[HSE06-D3(BJ) on r2SCAN+rVV10 geometries] single O atom on free-standing 1H-WSe₂ (monolayer), two Se vacancies, one per face, at the shortest possible distance, at the saddle point for passage through the sheet (remark: bonds of the sheet break open): total spin magnetic moment = 2 μ_B, magnitude of the largest atomic moment opposing the main one, in its PAW sphere = 0.10 μ_B, maximum atomic magnetic moment, absolute value integrated over the PAW sphere = 0.58 μ_B, calculated Γ-point energy gap E_g in a supercell with 79 sheet atoms = 1.12 eV
[DFT (LDA)] perovskite BaSnO3, (110) film at 0% biaxial strain, space group C2/m, pseudocubic axes a ≤ b (remark: the same calculation in r2SCAN+rVV10 missed its lab check; its symmetry isn't settled; r2SCAN+rVV10 missed a lab check of how strain shifts anatase's soft mode): ratio of the soft-mode dielectric strength to the ionic permittivity along a = 0.37, b-axis soft-mode contribution normalized to the b-axis ionic dielectric constant = 0.36
[rev-vdW-DF2] gaseous Ca(C11H14F6NO3)2 (C11H14F6NO3 has SMILES CCOCCOCCN=C(C=C([O-])C(F)(F)F)C(F)(F)F), from the crystal with space group P21, 4 formula units per primitive cell, hypothetical packing copied from the Ba analogue: dipole moment μ = 11.97 D, mean Ca–O bond distance = 2.450 Å, mean Ca–N bond distance = 2.655 Å
[DFT (r2SCAN)] I-doped cubic ZnS (F-43m) with 3.12% of the S sites substituted (8.0×10²⁰ cm⁻³), neutral dopants in a periodic supercell, undoped r2SCAN lattice parameters, without SOC (remark: the same calculation in HSE06 missed its lab check): calculated electron-induced band gap change in the pristine host (jellium model, equal carrier density) = -0.018 eV
[HISS] cubic diamond (C), Ge at a substitutional site adjacent to Mg at a substitutional site (GeC–MgC), μ_tot(q = -1) = 1 μB, μ_tot(q = -2) = 0 μB (remark: it has rearranged away from the named sites; the pair isn't bound at some charges; such values missed their lab check): emission bandwidth at 0 K for hole capture by a center of charge -2 = 0.35 eV
[r2SCAN molecular dynamics] GaN(0001), with three Cl for every four top Ga atoms, one impact of a neutral 25 eV Kr atom, incident along the normal, on a line that passes 1.42 Å from Cl 1.8 Å above the top and 0.16 Å from Ga 0.1 Å below the top, slab at 0 K, depths below the host's highest atom, negative above it (remark: one trajectory, not a mean): E_kin,slab(t = 1.3 fs) = 0.00 eV, E_kin,slab(t = 9.8 fs) = 0.00 eV, E_kin,slab(t = 18.4 fs) = 0.02 eV, E_kin,slab(t = 27.1 fs) = 0.44 eV, E_kin,slab(t = 38.2 fs) = 4.08 eV, E_kin,slab(t = 51.4 fs) = 5.83 eV
[DFT (r2SCAN)] indium gallium oxide (amorphous, 2 In per 1 Ga), O atom (neighbours Ga at 1.93 Å (which has 5 O), In at 2.16 Å (5 O), In at 2.20 Å (6 O), In at 2.25 Å (5 O); 2.39 Å from the defect) at an O vacancy holding one H (charge +1; as H on metal; the missing O was bonded to 2 In and 2 Ga; nearest metals Ga at 2.0 Å, In at 2.0 Å, In at 2.2 Å, Ga at 2.5 Å and Ga at 3.7 Å) (remark: not checked against measurements; a learned potential made the glass; without the cell's charged background, about 0.2 eV higher per unit of positive charge; with the core hole its sign may differ): initial-state contribution to the O 1s binding energy shift from the average over O atoms in the defect-free film = 0.47 eV, initial-state O 1s core-level binding energy shift relative to the same atom in the defect-free structure = 0.30 eV
[hybrid DFT (HSE06)] alpha-Al2O3 [R-3c], Cl on O's site next to Cl on O's site, charge +1, spin 1/2, about C1 symmetry, nucleus: O with 4 Al at 1.80 to 2.01 Å, 1.8 Å from the atom with the most spin (remark: this charge is never the stable one): Fermi contact hyperfine coupling a_iso of ¹⁷O = -58.3 MHz, ¹⁷O anisotropic HFCC A_aniso (A∥ = A_iso + 2A_aniso) = -5.31 MHz, N↑ − N↓ in the atom's Voronoi cell = 0.038 electrons, spin-up minus spin-down s occupation in the atom's PAW sphere = 0.006 electrons, p-projected spin magnetization within the atom's PAW sphere = 0.021 electrons
[HSE06-D3(BJ)//r2SCAN+rVV10] SiO₂(101) (α-cristobalite, 4.9 single silanols/nm²), reaction O-H* + SnMe(NMe2)3 → O-Sn(NMe2)3* + CH4 (first ligand exchange), 1.63 nm² supercell (remark: not checked against measurements): adsorption energy prior to reaction (negative values indicate binding) = -1.41 eV, ΔE_rxn (separated reactants → separated products) = -1.68 eV, ΔE_rxn from separated reactants to products still adsorbed on the surface = -1.84 eV, ΔE_des (gaseous product) = 0.16 eV
[r2SCAN+rVV10] one F atom on free-standing graphene with a single C vacancy whose 3 rim atoms are replaced by N (remark: r2SCAN+rVV10 missed the one such barrier measured): transition-state energy for permeation relative to the free atom = 1.42 eV, through-sheet TS energy relative to ½ F₂ = 2.27 eV, energy relative to an adatom on the pristine sheet, at the transition state for passing through = 2.94 eV
[DD-PBE0 on r2SCAN geometries] extra gallium atom in amorphous SiOₓ where x = 1.75, charge +3, Fermi level at the gap centre, ⟨lowest-energy site⟩ averaged over the simulation cells (remark: not checked against measurements; the glass is a bond-switching model): E_sol (ref. free Ga atom) = 3.58 eV
[G0W0@ωB97X-D3(BJ)//ωB97X-D3(BJ)] gaseous AlMe2(NEtMe), name: (ethylmethylamido)dimethylaluminium (remark: not checked against measurements): E_B of occupied level 8 (numbered from the HOMO, degenerate levels grouped) = 13.8 eV, E_B of occupied level 9 (numbered from the HOMO, degenerate levels grouped) = 14.1 eV, E_B of occupied level 10 (numbered from the HOMO, degenerate levels grouped) = 14.7 eV, E_B of occupied level 11 (numbered from the HOMO, degenerate levels grouped) = 15.6 eV, E_B of occupied level 12 (numbered from the HOMO, degenerate levels grouped) = 16.3 eV, E_B of occupied level 13 (numbered from the HOMO, degenerate levels grouped) = 19.3 eV
[r2SCAN with half a core hole] amorphous In-Ga-Zn oxide (In:Ga:Zn = 3:1:1), O atom (neighbours Ga at 1.86 Å (which has 4 O), In at 2.14 Å (6 O), Zn at 2.15 Å (5 O), In at 2.17 Å (6 O)), defect-free, quenched sample 8, 1 eV broadening, energy scale calibrated to ZnO's measured peak (remark: such values missed their lab check; a learned potential made the glass): O K-edge absorption threshold (taken at a cross-section of 0.25 Mb) = 532.57 eV, normalized first moment of the O K-edge XAS spectrum over 528–548 eV = 538.74 eV, energy position of peak 1 of 2 in the O K-edge X-ray absorption near-edge structure = 536.1 eV, O K-edge XAS peak position (peak 2 of 2) = 539.2 eV
[RPBE//rev-vdW-DF2] splitting of adsorbed SiH₃Cl into adsorbed SiH₃ and one chlorine adatom on Si-terminated TaSi₂(101̄2) with silicon predeposited at an areal density of 11.8 atoms/nm², surface cell area 1.53 nm²: E_a,rev (from separately adsorbed products) = 1.85 eV, energy of the activated complex relative to the reactant in the gas phase = 0.80 eV
[DFT (r2SCAN)] indium zinc oxide (amorphous, 1 In per 3 Zn), In atom (bonded to 6 O; 2.78 Å from the defect) at an O vacancy holding one H (charge -1; as H on metal; the missing O was bonded to 1 In and 3 Zn; nearest metals In at 1.5 Å, Zn at 1.8 Å, Zn at 1.9 Å, Zn at 2.2 Å and In at 3.3 Å) (remark: not checked against measurements; a learned potential made the glass; it may ionize in a larger cell; metals trap two of the electrons, and in HSE06 such forms are almost never as stable as charge +1; without the cell's charged background, about 0.2 eV higher per unit of positive charge; with the core hole its sign may differ): initial-state contribution to the In 1s binding energy shift from the average over In atoms in the defect-free film = 0.02 eV, initial-state In 1s core-level binding energy shift relative to the same atom in the defect-free structure = 0.15 eV
[r2SCAN+rVV10//rev-vdW-DF2] reaction Al(iPr-amd)(C2H5)2* → Al(iPr-amd)(C2H5)* + C2H5* on Al/Cu-terminated η2-CuAl(001) (axes b < c < a), iPr-amd: N,N'-diisopropylacetamidinate (remark: this method puts whole depositions too far uphill): Δ_rE for separately adsorbed species = -1.27 eV
[r2SCAN ΔSCF on r2SCAN+rVV10 geometries] hydroxylated anatase TiO₂ (001) facet with 4.7 singly coordinated OH groups per nm², C atom (in C7H20NSi, which has no bond to the surface; bonded to 3 H and C; 4.3 Å above the adsorbate-free surface's top heavy atom) of reacted SiMe3(NEt2) (turned into C7H20NSi (with H from the slab, with no bond to the surface)), θ = 0.78 nm⁻² (remark: its lab check passed, but had no case like this; the real surface's full reconstruction is left out; other products may be lower): C 1s binding energy (referenced to the vacuum level of the adsorbate-free surface, calibrated to one measured line) = 291.70 eV
[hybrid DFT (HSE06)] hexagonal La₂O₃, substitutional Hf impurity at the La site adjacent to a substitutional Sr impurity at the La site (HfLa–SrLa), charge +1, spin 1/2, about C1 symmetry, nucleus: La with 7 O at 2.33 to 2.75 Å, 2.66 Å from the atom with the most spin (remark: a lower, rearranged state exists): N↑ − N↓ in the atom's Voronoi cell = 0.008 electrons, spin-up minus spin-down s occupation in the atom's PAW sphere = 0.001 electrons, p-projected spin magnetization within the atom's PAW sphere = 0.007 electrons, atomic d spin population ρ_d (PAW sphere) = -0.001 electrons, f component of the site's PAW-sphere spin magnetisation = 0.002 electrons
[r2SCAN on r2SCAN+rVV10 geometries] hydroxyl-covered monoclinic HfO₂(1̄11) with OH densities of 2.3 nm⁻² (terminal) and 2.3 nm⁻² (bridging), N atom (bonded to H, and to O and 2 Hf of the surface) of intact adsorbed NH, θ = 0.76 nm⁻²: Bader effective charge of nitrogen in the ground state = -0.78 e, Bader charge on core-ionised N, counting the hole's positive charge = -0.77 e, number of electrons gained by the adsorbate on core-hole formation from Bader analysis, which overestimates the charge transfer = 0.72
[DD-PBE0 on HSE06 geometries] ZrSiO₄ [#141], interstitial H adjacent to interstitial H (Hᵢ–Hᵢ), charge -1, spin 1/2, about C1 symmetry, nucleus: H with 1 H at 0.74 Å and 2 Zr at 2.31 to 2.46 Å, part of the defect, 2.31 Å from the atom with the most spin (remark: this charge is never the stable one): ¹H isotropic hyperfine coupling constant = -10.8 MHz, electron–nuclear dipolar coupling A_dip of ¹H (A∥ = A_iso + 2A_dip) = 10.3 MHz, N↑ − N↓ in the atom's Voronoi cell = 0.070 electrons
[DD-RSH-CAM] Al8SbAs7 [F-43m], Pb on Al's site, an ordered alloy, on the 16e site with 4 As neighbours at a mean 2.48 Å (remark: spin-orbit coupling matters here, and is left out; this method missed its lab check): ε(+/0) − E_v = 1.31 eV, E_c − ε(+/0) = 0.48 eV
[r2SCAN with a full core hole] amorphous In-Ga-Zn oxide (In:Ga:Zn = 1:4:1), O atom (of a hydroxyl; neighbours Ga at 1.87 Å (which has 4 O), In at 2.24 Å (6 O), Zn at 2.49 Å (4 O); H at 0.973 Å; 0.97 Å from the defect) at interstitial H (charge +1; as a hydroxyl; nearest metals Ga at 2.3 Å, Ga at 2.6 Å, In at 2.7 Å, Zn at 3.0 Å and Ga at 3.2 Å), 1 eV broadening, energy scale calibrated to ZnO's measured peak (remark: not checked against measurements; a learned potential made the glass): maximum cross-section σ_max of the 1st of 2 O K-edge absorption peaks = 1.56 Mb, O K-edge absorption cross section at the 2nd of 2 peaks = 0.99 Mb
[TASK] Si vacancy decorated with 3 H atoms near the interface of HfSiO₄ on Si(001), depth 3.1 Å in the Si, upper (001) face against HfSiO₄, interface 1 (remark: one site in one model; shallow levels aren't counted): preferred charge state for a Fermi level at the Si valence-band edge = 1 e, stable charge state with the Fermi level at the conduction band minimum of Si = -1 e
[r2SCAN + T-matrix and Boltzmann transport] beta-Si3N4 [P63/m], B on Si's site, neutral, 1 unpaired electron, averaged over directions (remark: this method missed its lab check; leaves out scattering by the defect's spin or reorientation; this method makes the pure crystal's conductivity far too high; a defect's relative effect may be much too large): critical defect concentration for a 10% drop in κ_L at 300 K = 2.4e+19 cm⁻³, critical defect concentration for a 50% drop in κ_L at 300 K = 4.4e+20 cm⁻³